First-principles data

When EuZn2 (space group Imma) is calculated with DFT-PBEsol, the total magnetic moment per atom is 2.37 Bohr magnetons per atom.
When Fe2Co2PtNi (space group P-3m1) is calculated with BEEF-vdW, the total magnetic moment per atom is 1.62 Bohr magnetons per atom.
We ran DFT-PBEsol on CrIr5 (10-10) (space group P-62m) (film thickness 4.1 Å) and found that its total magnetic moment per atom is 0.36 Bohr magnetons per atom.
When FeCoNi4 (110) (space group Pmm2) (film thickness 6.0 Å) is calculated with SOGGA, the total magnetic moment per atom is 1.22 Bohr magnetons per atom.
When the (010) surface of USi (space group Pnma) (5.2 Å film) is calculated with DFT-PBEsol, the total magnetic moment per atom is 0.82 Bohr magnetons per atom.
When Mn2CoZn (space group F-43m) is calculated with DFT-HSE06, the total magnetic moment per atom is 2.14 Bohr magnetons per atom.
Experiment gives CoS2 (Pa-3) a saturation moment per atom of 0.3 μB (pyrite). When pyrite cobalt disulfide is calculated with DFT-PBEsol, the total magnetic moment per atom is 0.28 Bohr magnetons per atom.
When a 2D slab of Mn2SnS6 (space group C2/m) (1-layer slab) is calculated with HISS, the total magnetic moment per atom is 0.67 Bohr magnetons per atom.
We ran DFT (LDA) on chromium selenide bromide (CrSeBr) (space group Pmmn) and found that its total magnetic moment per atom is 1.00 Bohr magnetons per atom.
When Fe2Pd2Ni5 (space group C2/m) is calculated with DFT-HSE06, the total magnetic moment per atom is 1.30 Bohr magnetons per atom.
When the (110) surface of ZrTi4Co (space group P4/mmm) (8.3 Å film) is calculated with DFT-PBEsol, the total magnetic moment per atom is 0.00 Bohr magnetons per atom.
When MnFe4 (space group Fmmm) is calculated with HISS, the total magnetic moment per atom is 2.91 Bohr magnetons per atom.